transition-state theory on optB88-vdW//r2SCAN+rVV10 predicts that the reaction Mo(PhEt)2 → C16H19Mo* + H* (by C-H scission; Mo(PhEt)2 = bis(ethylbenzene)molybdenum) at a full inhibitor layer of aniline (bound by aniline → C6H6N* + ½ H2; 2.7 per nm²) on bare W(110) (1.48 nm² cell, gas at 10 Pa) (remark: not checked against measurements; with estimated vibrations) has an Arrhenius activation energy for reaction from the adsorbed state (250 °C) of 1.04 eV, a log10 of the forward rate constant from the adsorbed state (s⁻¹) at 250 °C of 1.6 and a log k<sub>b</sub> (base 10, backward reaction, s⁻¹) at 250 °C of 4.0.
transition-state theory on HSE06-D3(BJ)//r2SCAN+rVV10 predicts that the reaction Cl* + Hf(OtBu)4 → OtBu* + HfCl(OtBu)3 (Hf(OtBu)4 = tetrakis(tert-butoxo)hafnium) on chlorinated monoclinic HfO2(-111), with 2.3 terminal Cl and 6.9 bridging Cl per nm² (1.31 nm² cell, gas at 10 Pa) (remark: r2SCAN+rVV10 missed its lab check on sticking probabilities; a higher saddle may lie on the way; crowded by its periodic images; includes the strain of a crowded layer) has an Arrhenius activation energy for reaction from the adsorbed state (250 °C) of 2.49 eV, a log10 of the forward rate constant from the adsorbed state (s⁻¹) at 250 °C of -15.3, a log k<sub>b</sub> (base 10, backward reaction, s⁻¹) at 250 °C of -14.5 and a log10 of the reactive sticking coefficient at 250 °C of -23.9.
transition-state theory on rev-vdW-DF2//r2SCAN+rVV10 predicts that the reaction Mo(CO)3(cht·H)* + H2 → MoH(CO)3* + cht·H2 on methylated amorphous SiO2 (a model of SiOCH), with 2.8 Si-CH3 and 1.4 OH per nm², carrying the product of O-H* + Mo(cht)(CO)3 → O-Mo(CO)3(cht·H)* (surface cell area 1.45 nm², p = 10 Pa) (remark: not checked against measurements; a higher saddle may lie on the way; one patch of a glass that a learned potential made; the precursor's own reaction is doubtful; the slab may have a lower form; with estimated vibrations) has an Arrhenius activation energy for reaction from the adsorbed state (250 °C) of 0.99 eV, a log10 of the forward rate constant from the adsorbed state (s⁻¹) at 250 °C of 0.4, a log k<sub>b</sub> (base 10, backward reaction, s⁻¹) at 250 °C of 3.5 and a log10 of the reactive sticking coefficient at 250 °C of -12.6.
transition-state theory on rev-vdW-DF2//r2SCAN+rVV10 predicts that the reaction hexyne → C6H10* (in which the surface's O-H bond parts; hexyne = 3-hexyne) on disordered RuO2 layer on Ru(0001), with 3.8 OH per nm² (a model of ruthenium's native oxide) (1.57 nm² cell, gas at 10 Pa) (remark: this method missed its lab check on sticking probabilities; its electronic state is in doubt; one patch of a glass that a learned potential made; the saddle covers only part of the step) has an Arrhenius activation energy for reaction from the adsorbed state (250 °C) of 0.78 eV, a log10 of the forward rate constant from the adsorbed state (s⁻¹) at 250 °C of 6.3, a log k<sub>b</sub> (base 10, backward reaction, s⁻¹) at 250 °C of -12.4 and a log10 of the reactive sticking coefficient at 250 °C of -3.8.
transition-state theory on rev-vdW-DF2//r2SCAN+rVV10 gives the reaction O-[C3H9Si]* + HfCl4 → O-HfCl3* + [C3H9Si]Cl at a full inhibitor layer of (dimethylamino)trimethylsilane (bound by SiMe3(NMe2) + H* → SiC3H9* + C2H7N; 3.4 per nm²) on Si(100)-(2×1), with one OH and one H on each dimer, and every OH on the same side of the row (1.18 nm² cell, gas at 10 Pa) (remark: not checked against measurements; from a constrained structure, not a true saddle; with estimated vibrations) an Arrhenius activation energy for reaction from the adsorbed state (250 °C) of 3.38 eV, a log10 of the forward rate constant from the adsorbed state (s⁻¹) at 250 °C of -21.2 and a log10 of the reactive sticking coefficient at 250 °C of -36.0.
transition-state theory on rev-vdW-DF2//r2SCAN+rVV10 predicts that the reaction Hf(MeCp)2Me2 → C14H19Hf* + H* (by C-H scission; Hf(MeCp)2Me2 = dimethylbis(methylcyclopentadienyl)hafnium) on clean C54-TiSi<sub>2</sub>(001) surface (surface cell area 1.57 nm², p = 10 Pa) (remark: this method missed its lab check on sticking probabilities; includes a rearrangement of the surface; the slab has a lower form) has an Arrhenius activation energy for reaction from the adsorbed state (250 °C) of 0.60 eV and a log10 of the forward rate constant from the adsorbed state (s⁻¹) at 250 °C of 5.8.
transition-state theory on rev-vdW-DF2//r2SCAN+rVV10 gives the reaction Ru(EtCp)(dmpd) → C14H19Ru* + H* (by C-H scission; Ru(EtCp)(dmpd) = (2,4-dimethylpentadienyl)(ethylcyclopentadienyl)ruthenium) at a full inhibitor layer of acetylacetone (enol) (bound by Hacac → C5H7O2* + ½ H2; 2.7 per nm²) on bare Cu(111) (1.48 nm² cell, gas at 10 Pa) (remark: not checked against measurements; an unconfirmed saddle; the inhibitors move aside, over an unknown barrier; with estimated vibrations) an Arrhenius activation energy for reaction from the adsorbed state (250 °C) of 2.19 eV, a log10 of the forward rate constant from the adsorbed state (s⁻¹) at 250 °C of -7.0, a log k<sub>b</sub> (base 10, backward reaction, s⁻¹) at 250 °C of 6.6 and a log10 of the reactive sticking coefficient at 250 °C of -21.6.
transition-state theory on optB88-vdW//r2SCAN+rVV10 predicts that the reaction O-H* + WCl5 → O-WCl4* + HCl on O-terminated TiN(111) with 1 ML O on the sites of the next N layer and H on 1/3 of the O atoms (surface cell area 0.93 nm², p = 10 Pa) (remark: r2SCAN+rVV10 missed its lab check on sticking probabilities; a lower path may exist; crowded by its periodic images; includes a surface proton's move; other bonds change too; the adsorbed molecule is an ion) has an Arrhenius activation energy for reaction from the adsorbed state (250 °C) of 1.06 eV and a log10 of the forward rate constant from the adsorbed state (s⁻¹) at 250 °C of 3.4.